Simulation summary

Compound, Space group, Functional, Result
MnRhTe4, #10, r²SCAN+rVV10, Vzz at the Mn nucleus 1.37 ×10²¹ V/m²; asymmetry parameter η of the Mn EFG tensor 0.19; Mn quadrupolar coupling magnitude 11.0 MHz; Mn NQR frequency ν_NQR (highest line) 3.27 MHz; Vzz at the Rh nucleus 2.43 ×10²¹ V/m²; asymmetry parameter η of the Rh EFG tensor 0.27
Ag2GeS3SeSr, #1, DFT (r2SCAN), electron effective mass along a direction 2° from [101] 0.19 mₑ; electron effective mass along a direction 2° from [011] 0.27 mₑ; electron effective mass along a direction 3° from [110] 0.43 mₑ
C20H24Cd2Cl4N2O4, #2, r²SCAN+rVV10, electron effective mass parallel to the layers 16 mₑ; electron density-of-states effective mass 8.5 mₑ; effective density of states in the conduction band at 300 K 6.2e+20 per cm³; ΔE to next CB 1.16 eV; effective hole mass 6.1 mₑ; hole mass mh along the layers 17 mₑ
CaF7Ta, #11, r²SCAN shifted to the HSE06 gap, refractive index in the long-wavelength limit 1.57; ε∞ 2.46; index of refraction at 589 nm 1.58; zero-frequency electronic birefringence Δn(0) 0.012; birefringence value (Δn) at λ = 589 nm 0.012; Abbe number Vd 78
Bi2InPd3, #63, DFT (r2SCAN), imaginary part of the interband dielectric function at 0.5 eV 138; imaginary part of the interband dielectric function at 0.75 eV 73; imaginary part of the interband dielectric function at 1 eV 43; imaginary part of the interband dielectric function at 1.25 eV 32; imaginary part of the interband dielectric function at 1.5 eV 24; imaginary part of the interband dielectric function at 2 eV 13
K5O5Sb, #5, DFT (r2SCAN), mean Bader charge on potassium atoms 0.82 e; mean Bader charge on antimony atoms 2.79 e; mean Bader charge on oxygen atoms -1.37 e
As2Pd7Sb2Sn, #139, DFT (r2SCAN), "CIE L* 86; CIELAB a* (+ red, − green) 0.00; CIE 1976 b* coordinate 3; CIELAB chroma C* 3"
Ag2AlSbSe4, #1, r²SCAN+rVV10, shortest Al–Se bond length 2.34 Å; shortest Ag–Se bond length 2.61 Å; shortest Sb–Se bond length 2.64 Å
K2Se3Sn, #2, r²SCAN+rVV10 shifted to the HSE06 gap, refractive index in the long-wavelength limit 2.18; ε∞ 4.75; index of refraction at 589 nm 2.35; zero-frequency electronic birefringence Δn(0) 0.133; birefringence value (Δn) at λ = 589 nm 0.141; photon energy hν at the 1 per micron onset of direct absorption 2.67 eV
GaN2NiTi4, #187, DFT (r2SCAN), shortest Ti–N bond length 2.07 Å; shortest Ti–Ni bond length 2.59 Å; shortest Ti–Ga bond length 2.77 Å
BaCoF6Li, #14, hybrid DFT (HSE06), calculated bandgap energy 4.39 eV
C6H6BFO2, #14, r²SCAN+rVV10 shifted to the HSE06 gap, refractive index in the long-wavelength limit 1.73; ε∞ 2.99; index of refraction at 589 nm 1.77; zero-frequency electronic birefringence Δn(0) 0.269; birefringence value (Δn) at λ = 589 nm 0.299; Abbe number Vd 24
K3PtO2, Pnnm, r²SCAN shifted to the HSE06 gap, na(589 nm) 2.05; refractive index for 589 nm light polarised parallel to the b-axis 1.98; refractive index n in the crystallographic c direction at λ = 589 nm 1.95
Br6LiMn2Na, #146, r²SCAN+U+rVV10, effective DOS Nv (T = 300 K) 4.7e+20 per cm³; energy offset ΔE to the next same-spin valence band 0.00 eV; absolute VBM↑–VBM↓ separation 0.03 eV
Cl4EuLa3O4, #25, r²SCAN shifted to the HSE06 gap, na(589 nm) 2.04; refractive index for 589 nm light polarised parallel to the b-axis 2.00; refractive index n in the crystallographic c direction at λ = 589 nm 1.93
CaSe4Sr3, #123, r²SCAN+rVV10, mean Bader charge on strontium atoms 1.50 e; mean Bader charge on calcium atoms 1.53 e; mean Bader charge on selenium atoms -1.50 e